Cl-passivated Si(001)-(2×1) with rebonded SB step edges, reaction Ge2H6(g) + Cl* → GeH3* + GeH3Cl(g) (exchange with a surface group; the two bonds swap partners) at a surface Si atom that is rebonded to a step, cell cross-section 4.73 nm² parallel to the surface / rev-vdW-DF2//r2SCAN+rVV10 (remark: not checked against measurements) / surface reaction barrier from the adsorbed reactant, E_act: 2.06 eV / apparent barrier referenced to separated reactants: 1.76 eV / energetic span of the reaction path, desorption included (largest rise from any state to a later one): 2.06 eV
a-SiO2 with a surface OH coverage of 4.1 per nm², reaction Ru(PhEt)(Et-chd) → Ru(PhEt)* + Et-chd (Ru(PhEt)(Et-chd) = (1-ethyl-1,4-cyclohexadiene)(ethylbenzene)ruthenium) at a full inhibitor layer of acetic acid (bound by AcOH + OH* → C2H3O2* + H2O; 3.4 per nm²), less one molecule per cell,, cell footprint 1.45 nm² / rev-vdW-DF2//r2SCAN+rVV10 (remark: not checked against measurements; crowded by its periodic images; from a constrained structure, not a true saddle; one patch of a glass that a learned potential made; the constraint may raise the top; the slab has a lower form; the true top may be higher) / E_TS − E_IS, with the adsorbed state as initial state (IS): 2.74 eV